First-principles data

## wolframite-type InVO4 (P2/c), P substituting for In, 1 in 4
TPSS results
total spin magnetic moment of the cell: 2 Bohr magnetons
largest on-site spin moment: 1.646 Bohr magnetons

## ZnTiNb₂O₈ (P2), substitutional indium on the zinc site, 1 in 4
r2SCAN results
total spin magnetic moment of the cell: 1 Bohr magnetons
largest on-site spin moment: 0.140 Bohr magnetons